When an Al monovacancy (V$_{\mathrm{Al}}$) in rhombohedral LaAlO$_3$ (space group R-3c) (net spin moment: 3 μB for charge +2, 2 μB for charge +1) is calculated with HISS (remark: the same atoms are lower as another defect; the spin is unsure; such values missed their lab check), the relaxation energy (charge +2, from the geometry of charge +1) is 1.33 eV, the Huang Rhys factor (charge +2, from the geometry of charge +1) is 45, the effective phonon energy (charge +2, along the +2/+1 configuration coordinate) is 25 meV, the relaxation energy (charge +1, from the geometry of charge +2) is 1.61 eV, the Huang Rhys factor (charge +1, from the geometry of charge +2) is 50 and the effective phonon energy (charge +1, along the +2/+1 configuration coordinate) is 28 meV.
We ran HISS on the complex formed by a substitutional N impurity at the O site and a substitutional Si impurity at the Ga site (N$_{\mathrm{O}}$–Si$_{\mathrm{Ga}}$) in monoclinic InGaZnO$_4$ (space group P2/m) (cation-ordered cell, O site with 2 Ga + 2 Zn neighbours and average bond length 2.03 Å, M = 1 μB at charge +3, M = 0 μB at charge +2) (remark: the pair isn't bound at some charges; such values missed their lab check) and found that its relaxation energy (charge +3, from the geometry of charge +2) is 1.79 eV, its Huang Rhys factor (charge +3, from the geometry of charge +2) is 57, its effective phonon energy (charge +3, along the +3/+2 configuration coordinate) is 29 meV, its relaxation energy (charge +2, from the geometry of charge +3) is 1.89 eV, its Huang Rhys factor (charge +2, from the geometry of charge +3) is 51 and its effective phonon energy (charge +2, along the +3/+2 configuration coordinate) is 34 meV.
When a substitutional Ti impurity at the Y site (Ti$_{\mathrm{Y}}$) in cubic Y$_2$O$_3$ (space group Ia-3) (6-coordinate Y site, mean Y–O bond length 2.28 Å, spin-only moments 1 μB (charge 0) and 2 μB (charge -1)) is calculated with DD-r2SCAN (remark: such values missed their lab check), the relaxation energy (charge 0, from the geometry of charge -1) is 1.38 eV, the Huang Rhys factor (charge 0, from the geometry of charge -1) is 23, the effective phonon energy (charge 0, along the 0/-1 configuration coordinate) is 57 meV, the relaxation energy (charge -1, from the geometry of charge 0) is 1.27 eV, the Huang Rhys factor (charge -1, from the geometry of charge 0) is 24 and the effective phonon energy (charge -1, along the 0/-1 configuration coordinate) is 49 meV.
When Pt on Ge's site in rutile GeO2 (space group P42/mnm) (net spin 1 μB at charge +1 and 0 μB at charge 0) is calculated with DFT-r2SCAN (remark: from an extrapolated curve; such values missed their lab check), the relaxation energy (charge +1, from the geometry of charge 0) is 0.53 eV and the Huang Rhys factor (charge +1, from the geometry of charge 0) is 7.1.
When an oxygen–zirconium divacancy (V$_{\mathrm{O}}$–V$_{\mathrm{Zr}}$) in ordered Hf$_{0.5}$Zr$_{0.5}$O$_2$ (space group Pc) (on the O sublattice with 2 Hf and 1 Zr neighbours, average bond length 2.11 Å, total magnetization 0 μB for q = +2 and 1 μB for q = +1, in a metastable structure at q = +2) is calculated with HISS (remark: a lower electronic state was found; such values missed their lab check), the relaxation energy (charge +2, from the geometry of charge +1) is 1.58 eV and the relaxation energy (charge +1, from the geometry of charge +2) is 2.15 eV.
When the complex formed by a substitutional Al impurity at the Ga site and a N monovacancy (Al$_{\mathrm{Ga}}$–V$_{\mathrm{N}}$) in GaN (net spin moment: 0 μB for charge +3, 1 μB for charge +2) is calculated with DD-r2SCAN (remark: one charge is never the lowest (negative U); the pair isn't bound at some charges; such values missed their lab check), the relaxation energy (charge +3, from the geometry of charge +2) is 0.94 eV, the Huang Rhys factor (charge +3, from the geometry of charge +2) is 39, the effective phonon energy (charge +3, along the +3/+2 configuration coordinate) is 21 meV, the relaxation energy (charge +2, from the geometry of charge +3) is 1.03 eV, the Huang Rhys factor (charge +2, from the geometry of charge +3) is 39 and the effective phonon energy (charge +2, along the +3/+2 configuration coordinate) is 24 meV.
We ran DFT-r2SCAN on C on O's site next to Sn on Hf's site in monoclinic HfO2 (space group P21/c) (on the O site with 3 Hf neighbours at a mean 2.08 Å, net spin 1 μB at charge +1 and 2 μB at charge 0) (remark: one charge is never the lowest (negative U); the spin is unsure; from an extrapolated curve; such values missed their lab check) and found that its relaxation energy (charge 0, from the geometry of charge +1) is 3.93 eV.
We ran DFT-HSE06 on B on Si's site next to Ge on Si's site in alpha-quartz SiO2 (space group P3221) (net spin 1 μB at charge -2 and 0 μB at charge -3, in a metastable form at charge -3) (remark: one charge is never the lowest (negative U); the pair isn't bound at some charges; an unsure charge correction; such values missed their lab check) and found that its relaxation energy (charge -2, from the geometry of charge -3) is 1.92 eV and its relaxation energy (charge -3, from the geometry of charge -2) is 2.40 eV.
We ran DFT-r2SCAN on a substitutional N impurity at the S site (N$_{\mathrm{S}}$) in zinc-blende ZnS (net spin moment: 1 μB for charge 0, 0 μB for charge -1) (remark: one charge would lose its carrier to a band; such values missed their lab check) and found that its relaxation energy (charge -1, from the geometry of charge 0) is 1.55 eV.
We ran HISS on a native Ga interstitial (Ga$_{\mathrm{i}}$) in GaP (net spin moment: 0 μB for charge +3, 1 μB for charge +2) (remark: such values missed their lab check) and found that its relaxation energy (charge +3, from the geometry of charge +2) is 0.16 eV, its Huang Rhys factor (charge +3, from the geometry of charge +2) is 5.0, its effective phonon energy (charge +3, along the +3/+2 configuration coordinate) is 30 meV, its relaxation energy (charge +2, from the geometry of charge +3) is 0.16 eV, its Huang Rhys factor (charge +2, from the geometry of charge +3) is 4.7 and its effective phonon energy (charge +2, along the +3/+2 configuration coordinate) is 31 meV.
We ran DFT-HSE06 on the B–vacancy pair (B$_{\mathrm{Ge}}$–V$_{\mathrm{Ge}}$) in Ge (net spin moment: 0 μB for charge -1, 1 μB for charge -2) (remark: the spin is unsure; the pair isn't bound at some charges; depends on the cell's size; such values missed their lab check) and found that its relaxation energy (charge -1, from the geometry of charge -2) is 0.06 eV, its Huang Rhys factor (charge -1, from the geometry of charge -2) is 6.5, its effective phonon energy (charge -1, along the -1/-2 configuration coordinate) is 9 meV, its relaxation energy (charge -2, from the geometry of charge -1) is 0.09 eV, its Huang Rhys factor (charge -2, from the geometry of charge -1) is 10 and its effective phonon energy (charge -2, along the -1/-2 configuration coordinate) is 9 meV.
We ran HISS on a substitutional C impurity at the O site (C$_{\mathrm{O}}$) in MgO (net spin moment: 1 μB for charge -1, 0 μB for charge -2) (remark: such values missed their lab check) and found that its relaxation energy (charge -1, from the geometry of charge -2) is 1.21 eV, its Huang Rhys factor (charge -1, from the geometry of charge -2) is 17, its effective phonon energy (charge -1, along the -1/-2 configuration coordinate) is 66 meV, its relaxation energy (charge -2, from the geometry of charge -1) is 1.21 eV, its Huang Rhys factor (charge -2, from the geometry of charge -1) is 17 and its effective phonon energy (charge -2, along the -1/-2 configuration coordinate) is 67 meV.
We ran HISS on a substitutional Ti impurity at the Zr site (Ti$_{\mathrm{Zr}}$) in baddeleyite (ZrO$_2$) (net spin moment: 2 μB for charge +2, 1 μB for charge +1) (remark: the same atoms are lower as another defect; from an extrapolated curve; such values missed their lab check) and found that its relaxation energy (charge +2, from the geometry of charge +1) is 1.37 eV and its Huang Rhys factor (charge +2, from the geometry of charge +1) is 35.
When the complex formed by a substitutional Mg impurity at the Si site and a substitutional Mg impurity at the Si site (Mg$_{\mathrm{Si}}$–Mg$_{\mathrm{Si}}$) in 4H-SiC (one Si(h) and one Si(k) site, total magnetic moment 3 μB in charge state -1 and 2 μB in charge state -2, metastable configuration for charge -2) is calculated with DFT-HSE06 (remark: the spin is unsure; the pair isn't bound at some charges; such values missed their lab check), the relaxation energy (charge -1, from the geometry of charge -2) is 0.33 eV, the Huang Rhys factor (charge -1, from the geometry of charge -2) is 4.7, the effective phonon energy (charge -1, along the -1/-2 configuration coordinate) is 60 meV, the relaxation energy (charge -2, from the geometry of charge -1) is 0.39 eV, the Huang Rhys factor (charge -2, from the geometry of charge -1) is 5.2 and the effective phonon energy (charge -2, along the -1/-2 configuration coordinate) is 68 meV.
When P on Ge's site next to a vacancy of Si in zinc-blende SiGe (space group F-43m) (an ordered alloy, net spin 1 μB at charge 0 and 2 μB at charge -1) is calculated with HISS (remark: the spin is unsure; such values missed their lab check), the relaxation energy (charge 0, from the geometry of charge -1) is 0.14 eV, the Huang Rhys factor (charge 0, from the geometry of charge -1) is 14, the effective phonon energy (charge 0, along the 0/-1 configuration coordinate) is 10 meV, the relaxation energy (charge -1, from the geometry of charge 0) is 0.19 eV, the Huang Rhys factor (charge -1, from the geometry of charge 0) is 19 and the effective phonon energy (charge -1, along the 0/-1 configuration coordinate) is 10 meV.
When the complex formed by a substitutional C impurity at the O site and H at an interstitial site (C$_{\mathrm{O}}$–H$_{\mathrm{i}}$) in α-Al$_2$O$_3$ (space group R-3c) (net spin moment: 0 μB for charge +1, 1 μB for charge 0) is calculated with DD-r2SCAN (remark: a lower electronic state was found; such values missed their lab check), the relaxation energy (charge +1, from the geometry of charge 0) is 2.01 eV and the relaxation energy (charge 0, from the geometry of charge +1) is 5.19 eV.
We ran DD-RSH-CAM on a substitutional Pd impurity at the Si site (Pd$_{\mathrm{Si}}$) in tetragonal ordered Ge$_{0.25}$Si$_{0.75}$ (space group P-4m2) (ordered alloy, Wyckoff 1c, site NN: 4 Si, d$_{avg}$ = 2.36 Å) (remark: unreliable, as a larger cell changes the relaxation energy greatly; this method missed its lab check on levels) and found that its relaxation energy (electron capture at charge +1) is 0.19 eV and its mean phonon energy (electron capture at charge +1) is 28 meV.
We ran HISS on N on the B site (N$_{\mathrm{B}}$) in h-BN (net spin moment: 0 μB for charge +2, 1 μB for charge +1) (remark: such values missed their lab check) and found that its relaxation energy (charge +2, from the geometry of charge +1) is 0.53 eV, its Huang Rhys factor (charge +2, from the geometry of charge +1) is 4.1, its effective phonon energy (charge +2, along the +2/+1 configuration coordinate) is 119 meV, its relaxation energy (charge +1, from the geometry of charge +2) is 0.57 eV, its Huang Rhys factor (charge +1, from the geometry of charge +2) is 4.3 and its effective phonon energy (charge +1, along the +2/+1 configuration coordinate) is 122 meV.
When interstitial N in wurtzite AlN (space group P63mc) (net spin 1 μB at charge -2 and 0 μB at charge -3) is calculated with DFT-HSE06 (remark: one charge is never the lowest (negative U); such values missed their lab check), the relaxation energy (charge -2, from the geometry of charge -3) is 1.38 eV, the Huang Rhys factor (charge -2, from the geometry of charge -3) is 25, the effective phonon energy (charge -2, along the -2/-3 configuration coordinate) is 52 meV, the relaxation energy (charge -3, from the geometry of charge -2) is 1.76 eV, the Huang Rhys factor (charge -3, from the geometry of charge -2) is 26 and the effective phonon energy (charge -3, along the -2/-3 configuration coordinate) is 64 meV.
We ran DD-r2SCAN on Sb on Hf's site in HfSiO4 (space group I41/amd) (net spin 0 μB at charge +1 and 1 μB at charge 0) (remark: one charge is never the lowest (negative U); such values missed their lab check) and found that its relaxation energy (charge +1, from the geometry of charge 0) is 1.39 eV, its Huang Rhys factor (charge +1, from the geometry of charge 0) is 23, its effective phonon energy (charge +1, along the +1/0 configuration coordinate) is 54 meV, its relaxation energy (charge 0, from the geometry of charge +1) is 1.50 eV, its Huang Rhys factor (charge 0, from the geometry of charge +1) is 26 and its effective phonon energy (charge 0, along the +1/0 configuration coordinate) is 52 meV.
When Ga on In's site next to a vacancy of In in bixbyite In2O3 (space group Ia-3) (on the In site with 6 O neighbours at a mean 2.19 Å and the In site with 6 O neighbours at a mean 2.19 Å, net spin 0 μB at charge -1 and 1 μB at charge -2, in a metastable form at charge -1) is calculated with DD-r2SCAN (remark: a lower electronic state was found; one charge is never the lowest (negative U); from an extrapolated curve; such values missed their lab check), the relaxation energy (charge -2, from the geometry of charge -1) is 4.19 eV.
We ran DFT-r2SCAN on the complex formed by a substitutional Te impurity at the As site and an As monovacancy (Te$_{\mathrm{As}}$–V$_{\mathrm{As}}$) in GaAs (net spin moment: 1 μB for charge +1, 0 μB for charge 0) (remark: one charge is never the lowest (negative U); such values missed their lab check) and found that its relaxation energy (charge 0, from the geometry of charge +1) is 0.41 eV.
We ran HISS on a substitutional Ti impurity at the W site (Ti$_{\mathrm{W}}$) in 2H-WS$_2$ (net spin moment: 0 μB for charge 0, 1 μB for charge -1) (remark: such values missed their lab check) and found that its relaxation energy (charge 0, from the geometry of charge -1) is 0.01 eV, its Huang Rhys factor (charge 0, from the geometry of charge -1) is 0.45, its effective phonon energy (charge 0, along the 0/-1 configuration coordinate) is 21 meV, its relaxation energy (charge -1, from the geometry of charge 0) is 0.01 eV, its Huang Rhys factor (charge -1, from the geometry of charge 0) is 0.46 and its effective phonon energy (charge -1, along the 0/-1 configuration coordinate) is 21 meV.
When a substitutional Ge impurity at the Zn site (Ge$_{\mathrm{Zn}}$) in ZnSe (net spin moment: 1 μB for charge +1, 0 μB for charge 0) is calculated with DFT-r2SCAN (remark: such values missed their lab check), the relaxation energy (charge +1, from the geometry of charge 0) is 0.37 eV, the Huang Rhys factor (charge +1, from the geometry of charge 0) is 18, the effective phonon energy (charge +1, along the +1/0 configuration coordinate) is 19 meV, the relaxation energy (charge 0, from the geometry of charge +1) is 0.40 eV, the Huang Rhys factor (charge 0, from the geometry of charge +1) is 20 and the effective phonon energy (charge 0, along the +1/0 configuration coordinate) is 19 meV.
When the complex formed by a substitutional Ge atom and N at an interstitial site (Ge$_{\mathrm{Si}}$–N$_{\mathrm{i}}$) in Si (total magnetic moment 1 μB for q = 0 and 0 μB for q = -1, metastable configuration at q = -1) is calculated with DD-r2SCAN (remark: such values missed their lab check), the relaxation energy (charge 0, from the geometry of charge -1) is 0.23 eV, the Huang Rhys factor (charge 0, from the geometry of charge -1) is 12, the effective phonon energy (charge 0, along the 0/-1 configuration coordinate) is 19 meV, the relaxation energy (charge -1, from the geometry of charge 0) is 0.14 eV, the Huang Rhys factor (charge -1, from the geometry of charge 0) is 8.7 and the effective phonon energy (charge -1, along the 0/-1 configuration coordinate) is 16 meV.
We ran DFT-HSE06 on a substitutional Fe impurity at the Ti site (Fe$_{\mathrm{Ti}}$) in anatase TiO$_2$ (net spin moment: 4 μB for charge 0, 5 μB for charge -1) (remark: such values missed their lab check) and found that its relaxation energy (charge 0, from the geometry of charge -1) is 1.09 eV, its Huang Rhys factor (charge 0, from the geometry of charge -1) is 21, its effective phonon energy (charge 0, along the 0/-1 configuration coordinate) is 45 meV, its relaxation energy (charge -1, from the geometry of charge 0) is 1.22 eV, its Huang Rhys factor (charge -1, from the geometry of charge 0) is 27 and its effective phonon energy (charge -1, along the 0/-1 configuration coordinate) is 39 meV.
When a substitutional Y atom (Y$_{\mathrm{C}}$) in cubic diamond (C) (net spin moment: 0 μB for charge +1, 1 μB for charge 0) is calculated with DFT-r2SCAN (remark: the spin is unsure; may be a broken-symmetry spin state; such values missed their lab check), the relaxation energy (charge +1, from the geometry of charge 0) is 0.08 eV, the Huang Rhys factor (charge +1, from the geometry of charge 0) is 1.3, the effective phonon energy (charge +1, along the +1/0 configuration coordinate) is 62 meV, the relaxation energy (charge 0, from the geometry of charge +1) is 0.08 eV, the Huang Rhys factor (charge 0, from the geometry of charge +1) is 1.3 and the effective phonon energy (charge 0, along the +1/0 configuration coordinate) is 62 meV.